Calculated properties

HSE06+rVV10 on r2SCAN+rVV10 geometries run on one Pt atom on a free-standing pristine SnS2 monolayer with the octahedral 1T structure (remark: the same calculation in r2SCAN+rVV10 missed its lab check) finished: binding energy at the global-minimum site with respect to the free atom, positive if bound = 4.65 eV, transition-state energy for penetration relative to the free atom = -2.42 eV
B2GP-PLYP-D3(BJ)//ωB97X-D3(BJ) run on gas-phase dissociative electron attachment e⁻ + MoO2EtCl → MoO2Cl⁻ + C2H5 (remark: not checked against measurements; a ground state's spin is unsure) finished: 0 K thermochemical threshold energy = 0.68 eV
PBEsol ΔSCF on r2SCAN+rVV10 geometries run on SiO2(101) (α-cristobalite, single SiOH: 4.9 nm⁻²), Cl atom (in BCl3HHfO2; bonded to Hf; one of 3 alike) of the adsorbed product of the step B-O-H* + HfCl4 → B-O-HfCl3* + HCl (earlier: BCl3 binds at O-H and loses Cl as HCl, then H2O replaces the grafted group's Cl with OH, releasing HCl (twice)), coverage 0.61 per nm² (remark: its lab check passed, but had no case like this; the product may have lower forms) finished: chlorine 2p3/2 ionisation energy referred to the adsorbate-free surface's vacuum level after calibration against a single measured line = 204.46 eV
RPBE//rev-vdW-DF2 run on the reaction Si(CH3)(N(C(CH3)(NCH3))(CH3))* → SiN(C(CH3)(NCH3))(CH3)* + CH3* on Co(0001) finished: reaction barrier measured from the adsorbed reactant = 1.22 eV
rev-vdW-DF2 on r2SCAN+rVV10 geometries run on non-crystalline Si3N4, one Kr atom, at one cell's lowest site, centred 2.33 Å from the nearest atom of the undisturbed glass, closest contact Kr to N 2.60 Å (remark: not checked against measurements; a learned potential made the glass) finished: insertion energy (from the gas phase, negative when bound) = 2.19 eV
ωB97M-V//ωB97X-D3(BJ) run on gaseous nPrNH2, name: propylamine finished: N 2p character of the orbital vacated on vertical ionization = 72 %, C 2p character of the orbital vacated on vertical ionization = 16 %, N 2s character of the orbital vacated on vertical ionization = 5 %, H 1s character of the orbital vacated on vertical ionization = 5 %, r.m.s. radius of the orbital that loses an electron on vertical ionisation = 1.5 Å
ωB97M-V without VV10//ωB97X-D3(BJ) run on gaseous MoCl2I, name: dichloroiodomolybdenum (remark: not checked against measurements) finished: mean static electronic polarizability volume α′ = 15.8 Å^3
r2SCAN-D4/SMD//B3LYP-D4 run on the aqueous cleavage of the Ge-Sn bond of GeH3-SnH3 (a cluster model of GeSn) by water, 3 further explicit waters, in pure water, direct path with no adduct (remark: this method missed its lab check; the change with temperature is unreliable) finished: log₁₀(k_TST/s⁻¹) per bond (pure H₂O, 80 °C) = -7.3, log₁₀(k_TST/s⁻¹) per bond (pure H₂O, 160 °C) = -4.8
PBEsol ΔSCF on r2SCAN+rVV10 geometries run on amorphous HfO2 surface at a coverage of 6.7 OH per nm², surface Hf atom (bonded to 5 O, and to O of the adsorbate; 2.4 Å below the adsorbate-free surface's top heavy atom) beside intact adsorbed CF3COOH, coverage 0.84 per nm² (remark: its lab check passed, but had no case like this; one small patch, and a learned potential made the glass; at best metastable, as a reacted form is lower; a bond of the surface opens; less sure for a transition metal in a compound) finished: Hf 4f7/2 relative binding energy (substrate line set to zero) = 0.27 eV
CCSD(T)//PBE0-D3(BJ) run on gas-phase reaction Zn(tBu)2 → ZnH(tBu) + Me2C=CH2 (remark: not checked against measurements) finished: ΔH^‡(298 K), single step = 188.2 kJ/mol
DFT-r2SCAN run on SrIn (space group Fdd2), r2SCAN structure, axes c < a < b (remark: its Fermi surface is small, so slight doping could change this greatly) finished: resistivity–mean free path product for transport along a, constant-λ approximation = 106 ×10⁻¹⁶ Ω m², resistivity–mean free path product for transport along b, constant-λ approximation = 190 ×10⁻¹⁶ Ω m², resistivity–mean free path product for transport along c, constant-λ approximation = 249 ×10⁻¹⁶ Ω m², ρ×λ figure of merit (constant mean free path, from the isotropic average of the conductivity tensor) = 160 ×10⁻¹⁶ Ω m²
DFT-PBEsol run on anatase TiO2, (101) film at -3% biaxial strain, space group C2/m, the ideal anatase cell's axes (remark: the same calculation in r2SCAN+rVV10 missed its lab check; r2SCAN+rVV10 missed a lab check of how strain shifts anatase's soft mode) finished: wavenumber of the soft transverse optical phonon polarised along a = 201 cm-1, soft-mode frequency ωs in the b direction = 282 cm-1, frequency of the c-polarised soft phonon = 353 cm-1, soft-mode fraction of the ionic dielectric constant along a = 0.85, soft-mode fraction of the ionic dielectric constant along b = 0.57, fraction of the c-axis ionic permittivity due to the soft mode = 0.90